DFT results

Calculations on a C atom (bonded to 3 H and N; one of 8 alike) of intact adsorbed Zr(NMe2)4 on bare, unpassivated NiSi(010) (space group No. 62, Pnma setting, b shortest) (coverage 0.44 per nm²) with RPBE ΔSCF on r2SCAN+rVV10 geometries (remark: not checked against measurements; the thin slab distorts; the surface is metastable, as it has a lower form; partly dissociated, with a bond stretched by over 18%; a charge-transfer final state, so the main line may lie higher) yield a core-level C 1s binding-energy shift (relative to C bonded to 3 H and N in gaseous Zr(NMe2)4, a mean over 8 such atoms, after adding the adsorbate-free surface's work function) of -0.34 eV.
With HSE06 ΔSCF on r2SCAN+rVV10 geometries, we obtain for a C atom (in a molecule with no bond to the surface; bonded to O and Co; one of 2 alike) of intact adsorbed CoCp(CO)2 on hydroxyl-terminated α-Al2O3(0001) at a bridging OH coverage of 15.3 nm⁻² (coverage 0.73 per nm²) (remark: not checked against measurements; less sure, as electrons probably drifted into a level that the hole pulls down) a core-level C 1s binding-energy shift (relative to C bonded to O and Co in gaseous CoCp(CO)2) of -0.72 eV.
With r2SCAN ΔSCF on r2SCAN+rVV10 geometries, we obtain for a C atom (bonded to O and Ru, and to 3 Co of the surface; one of 2 alike) of intact adsorbed tricarbonyl(1,3-cyclohexadiene)ruthenium on pristine Co(0001) (coverage 1.19 per nm²) (remark: not checked against measurements) a core-level C 1s binding-energy shift (relative to C bonded to O and Ru in gaseous Ru(chd)(CO)3, after adding the adsorbate-free surface's work function) of -2.79 eV, an initial-state part of the C 1s shift (relative to C bonded to O and Ru in gaseous Ru(chd)(CO)3, after adding the adsorbate-free surface's work function) of 0.44 eV and a final-state (screening) part of the C 1s shift (relative to C bonded to O and Ru in gaseous Ru(chd)(CO)3, after adding the adsorbate-free surface's work function) of -3.23 eV.
With PBEsol ΔSCF on r2SCAN+rVV10 geometries, we obtain for a C atom (bonded to H and 2 C; one of 5 alike) of intact adsorbed benzaldehyde on OH-terminated amorphous HfO2 (6.7 OH nm⁻²) (coverage 0.84 per nm²) (remark: not checked against measurements; one small patch, and a learned potential made the glass; less sure, as electrons probably drifted into a level that the hole pulls down) a core-level C 1s binding-energy shift (relative to C bonded to H and 2 C in gaseous benzaldehyde, a mean over 5 such atoms) of -0.83 eV.
With PBEsol ΔSCF on r2SCAN+rVV10 geometries, we obtain for a C atom (in C6H16HfN2; bonded to 2 H, N and C; one of 2 alike) of the adsorbed product of the step O-H* + O-Hf(NEtMe)3* → (O)2Hf(NEtMe)2* + HNEtMe (earlier: Hf(NEtMe)4 binds at O-H and loses NEtMe as HNEtMe) on OH-terminated amorphous Ta2O5 (4.7 OH nm⁻²) (coverage 0.79 per nm²) (remark: not checked against measurements; one small patch, and a learned potential made the glass; the surface is metastable, as it has a lower form; the product may have lower forms) a C 1s XPS peak shift in binding energy, referenced to C with bonds to 2 H, N and C in Hf(NEtMe)4 vapour of -0.47 eV.
With HSE06 ΔSCF on r2SCAN+rVV10 geometries, we obtain for a C atom (in C10H31N5Ta; bonded to 3 H and N; one of 10 alike) of reacted Ta(NMe2)5 (turned into C10H31N5Ta (with H from the slab, on O)) on SiO2(101) (α-cristobalite, single SiOH: 4.9 nm⁻²) (coverage 0.61 per nm²) (remark: not checked against measurements; other products may be lower) a carbon 1s core-level binding-energy shift relative to C bonded to 3 H and N in gaseous Ta[N(CH3)2]5 of 0.22 eV.
With PBEsol ΔSCF on HSE06 geometries, we obtain for a C atom (bonded to 1 H at 1.10 Å and 3 Si at 1.85 to 1.86 Å; bonded to the added H; 0.7 Å into the 4H-SiC from the interface) at a Si vacancy with added 2 H (charge -1; spin moment 1 μB; 2.1 Å into the 4H-SiC from the interface) in a stack of heterostructure of SiO2 on 4H-SiC with (11-20) substrate orientation (remark: atoms' shifts narrowly missed their lab check; one small model of the interface; the mean of any spin-split line) a C 1s BE shift (reference: mean peak position inside defect-free 4H-SiC) of -0.50 eV.
Calculations on a C atom (in CH4InO; bonded to 3 H and In) of the adsorbed product of the step O-InMe2* + H2O → O-InMe(OH)* + CH4 (earlier: InMe3 binds at O-H and loses Me as CH4) on hydroxyl-terminated bixbyite In2O3(111) with 3.4 bridging OH groups per square nanometer (coverage 0.56 per nm²) with PBEsol ΔSCF on r2SCAN+rVV10 geometries (remark: not checked against measurements; the product may have lower forms) yield a C 1s CLS (ref.: C bonded to 3 H and In in InMe3 gas) of -0.66 eV.